Calculated properties

Formula	Symmetry	Case	Theory	Remark	Substitution energy [eV]
monoclinic Ba2BiNbO6	C2/c	Sr dopant on a Ba site (site 2 of 2), site fraction 1/8	HSE06	-	-0.10
ScGa5Al2N8	Cm	Si substituting for Ga (site 5 of 5), 1 in 10	r²SCAN+rVV10	-	0.81
In3Ga4P3As4	R3m	Ge substituting for In (next to 4 As), 1 in 9	r2SCAN	doubtful: the k-mesh, or the interpolation on it, may be too coarse	1.06
monoclinic GaAl5P5As	Pm	Te dopant on a P site (site 1 of 5), site fraction 1/10	r2SCAN	-	1.72
HfZr4Zn3	P4/mmm	Nb substituting for Zr (next to 4 Hf, 4 Zn and 4 Zr), 1 in 16	r2SCAN	-	0.56
trigonal Hf2ZrC2N	P3m1	Nb dopant on a Hf site (next to 3 C and 3 N), site fraction 1/8	HSE06	-	1.28
rhombohedral Ag4Cu3Al	R3m	Au dopant on an Ag site (site 1 of 4), site fraction 1/16	PET-MAD-S 1.6 (machine-learned potential)	-	-0.28
hexagonal Ni5Si3	P63/mcm	Al dopant on a Ni site (8-fold site), site fraction 1/20	r²SCAN-L	doubtful: it includes the strain energy of another functional's geometry	1.22
orthorhombic CdHg3ZnSe5	Imm2	Bi dopant on a Se site (site 4 of 5), site fraction 1/15	HSE06	doubtful: it includes the strain energy of another functional's geometry	2.45
La2C2N4O	C2/c	Br substituting for O, 1 in 6	HSE06	-	5.55
tetragonal InGa4BAs6	P-4m2	Al dopant on an In site, site fraction 1/4	HSE06	-	-0.78
tetragonal ZrNi2Al5	I4/mmm	Ti dopant on a Zr site, site fraction 1/5	PET-OMAD-S (machine-learned potential)	-	0.51
zircon-type ScVO4	I41/amd	Pt substituting for Sc, 1 in 6	r²SCAN+D3(BJ)-ATM	doubtful: it includes the strain energy of another functional's geometry	11.12
tetragonal NbPd9Ag2	P4/mmm	Li dopant on an Ag site, site fraction 1/4	r²SCAN+D3(BJ)-ATM	-	-0.80
monoclinic ScZr5N6	C2/m	O dopant on a N site (site 1 of 2), site fraction 1/18	HSE06	-	-1.44
monoclinic ZrTiIr	C2/m	Y dopant on a Zr site, site fraction 1/12	r²SCAN+SOC	doubtful: it includes the strain energy of another functional's geometry	0.49
Mg2SiTe4	I-42m	Sb substituting for Te, 1 in 20	WC	doubtful: it includes the strain energy of another functional's geometry	1.59
orthorhombic ZrSnS3Se	Pmn21	In dopant on a Sn site, site fraction 1/4	rVV10	-	0.34
trigonal NiAuSnSb	P3m1	Cd dopant on a Sn site, site fraction 1/9	MS-B86bl	doubtful: it includes the strain energy of another functional's geometry	0.38
tetragonal Sc2NbSi2	P4/mbm	W dopant on a Sc site, site fraction 1/12	HSE06	-	1.01
orthorhombic Pd7BiAs2	Fmmm	Au dopant on a Pd site (4-fold site), site fraction 1/21	r2SCAN	-	1.15
trigonal Cd2Zn2SeTe3	P3m1	I dopant on a Te site (site 2 of 3), site fraction 1/12	r²SCAN+D3(BJ)-ATM	-	0.73
trigonal Pt5SSe5Te4	P3m1	Bi dopant on a Se site (site 2 of 5), site fraction 1/15	rev-vdW-DF2	doubtful: it includes the strain energy of another functional's geometry	0.02
trigonal magnesium orthosilicate (Mg2SiO4)	P-3m1	Bi dopant on a Si site, site fraction 1/6	WC	doubtful: it includes the strain energy of another functional's geometry	7.80
cubic MgHfZn2	Fm-3m	Au dopant on a Zn site, site fraction 1/16	PBEsol	-	-1.01
trigonal YSc4InN6	P3m1	Zr dopant on a Sc site (site 3 of 4), site fraction 1/12	LDA	doubtful: it includes the strain energy of another functional's geometry	-0.44
stannite-type Cu2HgSnTe4	-	Bi dopant on a Sn site, site fraction 1/4	PBEsol+D3	doubtful: it includes the strain energy of another functional's geometry	0.83
Ti6N	P-31m	C substituting for N, 1 in 4	HSE06	-	2.15
tetragonal Ti2In	I4/mmm	Ag dopant on an In site, site fraction 1/9	HSE06	-	0.34
tetragonal Ag6SnSb	P4/mmm	Pb dopant on a Sn site, site fraction 1/4	AM05	doubtful: it includes the strain energy of another functional's geometry	0.47
orthorhombic CsNaTiO3	Cmcm	S dopant on an O site (6-fold site), site fraction 1/18	HSE06	-	2.48
B2 CoAl	Pm-3m	Ge substituting for Al, 1 in 16	optB88-vdW	doubtful: it includes the strain energy of another functional's geometry	1.53